DFT results

Formula  Case  Method  Remark  Result
Zn migration along a Σ3 [1-10](112) symmetric tilt boundary of bcc-Mo  -  DFT (r2SCAN)  this method missed its lab check  diffusion activation energy along [1-10], including any defect formation 4.09 eV; diffusion activation energy along [11-1], including any defect formation 3.89 eV; activation energy difference relative to bulk diffusion, along the easiest direction -0.47 eV; segregation-corrected activation energy difference, Q_gb + E_seg − Q_bulk (easiest direction) -0.67 eV
Co diffusion along the coincidence interface of Cu(111) with two sheets of graphene  matched at 12:13 surface cells, rotated by 16.1°, graphene strained by -1.5% and -1.5%  RPBE+D4  the same calculation in r2SCAN missed its lab check; an idealized interface; its electronic state is unsure; its dispersion energy is unsure  diffusion activation energy along [-101], including any defect formation 1.43 eV; diffusion activation energy along [1-21], including any defect formation 1.43 eV; activation energy difference relative to bulk diffusion, along the easiest direction -1.30 eV; segregation-corrected activation energy difference, Q_gb + E_seg − Q_bulk (easiest direction) -1.26 eV
diffusion of Au through the fcc Rh lattice  -  DFT-PBEsol  the same calculation in r2SCAN missed its lab check  activation energy for diffusion (including any defect formation energy) 3.81 eV
F diffusion along the coincidence interface of Ru(0001) with Si-terminated 3C-SiC(111)  matched at 4:3 surface cells, rotated by 30°, SiC strained by 1.4% and 1.4%  RPBE  the same calculation in r2SCAN missed its lab check; an idealized interface  diffusion activation energy along [2-1-10], including any defect formation 1.78 eV; diffusion activation energy along [01-10], including any defect formation 1.78 eV
Ni diffusion along the coincident-site Cu(111)/Si3N4(0001) heterointerface (β-Si3N4)  matched at 9:1 surface cells, rotated by 0°, Si3N4 strained by -0.3% and -0.3%  DFT (r2SCAN)  this method missed its lab check; an idealized interface  diffusion activation energy along [-101], including any defect formation 2.15 eV; diffusion activation energy along [1-21], including any defect formation 2.15 eV; activation energy difference relative to bulk diffusion, along the easiest direction -0.13 eV; segregation-corrected activation energy difference, Q_gb + E_seg − Q_bulk (easiest direction) -0.43 eV
diffusion of Mn through the fcc Ir lattice  -  DFT (r2SCAN)  this method missed its lab check  activation energy for diffusion (including any defect formation energy) 4.28 eV
W grain-boundary diffusion in the (10-12)[1-210] symmetric tilt GB of HCP Ru  -  DFT (r2SCAN)  this method missed its lab check  diffusion activation energy along [1-210], including any defect formation 3.87 eV; diffusion activation energy along [10-1-1], including any defect formation 4.18 eV; activation energy difference relative to bulk diffusion, along the easiest direction -1.39 eV; segregation-corrected activation energy difference, Q_gb + E_seg − Q_bulk (easiest direction) -1.59 eV
Re diffusion along the coincidence interface of Mo(001) with TiN(001)  matched at 8:9 surface cells, rotated by 45°, TiN strained by -0.7% and -0.7%  RPBE  the same calculation in r2SCAN missed its lab check; an idealized interface  diffusion activation energy along [010], including any defect formation 2.90 eV; diffusion activation energy along [-100], including any defect formation 2.90 eV; activation energy difference relative to bulk diffusion, along the easiest direction -1.15 eV; segregation-corrected activation energy difference, Q_gb + E_seg − Q_bulk (easiest direction) -1.81 eV
H diffusion along the Σ3(111)[1-10] symmetric tilt GB in fcc Cu  -  DFT (r2SCAN)  this method missed its lab check  diffusion activation energy along [1-10], including any defect formation 0.36 eV; diffusion activation energy along [11-2], including any defect formation 0.36 eV; activation energy difference relative to bulk diffusion, along the easiest direction 0.00 eV; segregation-corrected activation energy difference, Q_gb + E_seg − Q_bulk (easiest direction) 0.00 eV
Mn diffusion along the coincident-site Cu(111)/TaN(0001) heterointerface (Ta-terminated, WC-type TaN)  matched at 4:3 surface cells, rotated by 30°, TaN strained by -0.6% and -0.6%  RPBE  the same calculation in r2SCAN missed its lab check; an idealized interface  diffusion activation energy along [-101], including any defect formation 1.04 eV; diffusion activation energy along [1-21], including any defect formation 1.04 eV; activation energy difference relative to bulk diffusion, along the easiest direction -0.61 eV; segregation-corrected activation energy difference, Q_gb + E_seg − Q_bulk (easiest direction) -0.74 eV
Si diffusion along the Σ19 (116)[1-10] symmetric tilt grain boundary in bcc W  -  DFT (r2SCAN)  this method missed its lab check  diffusion activation energy along [1-10], including any defect formation 1.63 eV; diffusion activation energy along [33-1], including any defect formation 4.67 eV
S diffusion along the coincidence interface of Ir(111) with two sheets of graphene  matched at 13:16 surface cells, rotated by 13.9°, graphene strained by -0.5% and -0.5%  rev-vdW-DF2  the same calculation in r2SCAN missed its lab check; an idealized interface  diffusion activation energy along [-101], including any defect formation 0.83 eV; diffusion activation energy along [1-21], including any defect formation 0.83 eV; activation energy difference relative to bulk diffusion, along the easiest direction -2.04 eV; segregation-corrected activation energy difference, Q_gb + E_seg − Q_bulk (easiest direction) -5.39 eV
S diffusion along the coincidence interface of Rh(111) with Al-terminated α-Al2O3(0001)  matched at 3:1 surface cells, rotated by 30°, Al2O3 strained by -2.2% and -2.2%  RPBE  the same calculation in r2SCAN missed its lab check; an idealized interface; the cell's two interfaces act on each other across the thin layer  diffusion activation energy along [-101], including any defect formation 1.42 eV; diffusion activation energy along [1-21], including any defect formation 1.42 eV; activation energy difference relative to bulk diffusion, along the easiest direction -0.65 eV; segregation-corrected activation energy difference, Q_gb + E_seg − Q_bulk (easiest direction) -1.78 eV
lattice diffusion of Ti in Al  -  RPBE  the same calculation in r2SCAN missed its lab check  activation energy for diffusion (including any defect formation energy) 2.06 eV
lateral Al diffusion within the coincidence-lattice interface of Rh(111) on Ti-terminated TiN(111)  matched at 16:13 surface cells, rotated by 13.9°, TiN strained by -0.4% and -0.4%  DFT (r2SCAN)  this method missed its lab check; an idealized interface; metastable, as the host can rebuild around the defect  diffusion activation energy along [-101], including any defect formation 3.20 eV; diffusion activation energy along [1-21], including any defect formation 3.20 eV; activation energy difference relative to bulk diffusion, along the easiest direction -0.26 eV; segregation-corrected activation energy difference, Q_gb + E_seg − Q_bulk (easiest direction) -0.25 eV
Ar diffusion along the coincidence interface of Ru(0001) with Ti-terminated TiN(111)  matched at 16:13 surface cells, rotated by 13.9°, TiN strained by 0.3% and 0.3%  DFT-PBEsol  the same calculation in r2SCAN missed its lab check; an idealized interface  diffusion activation energy along [2-1-10], including any defect formation 3.41 eV; diffusion activation energy along [01-10], including any defect formation 3.41 eV; activation energy difference relative to bulk diffusion, along the easiest direction -0.67 eV; segregation-corrected activation energy difference, Q_gb + E_seg − Q_bulk (easiest direction) -2.48 eV
Re diffusion along the coincidence interface of Ir(111) with Ti-terminated TiN(111)  matched at 16:13 surface cells, rotated by 13.9°, TiN strained by 0.8% and 0.8%  DFT (r2SCAN)  this method missed its lab check; an idealized interface; metastable, as the host can rebuild around the defect; not relaxed in its magnetic state  diffusion activation energy along [-101], including any defect formation 4.58 eV; diffusion activation energy along [1-21], including any defect formation 4.58 eV; activation energy difference relative to bulk diffusion, along the easiest direction -0.41 eV; segregation-corrected activation energy difference, Q_gb + E_seg − Q_bulk (easiest direction) -0.21 eV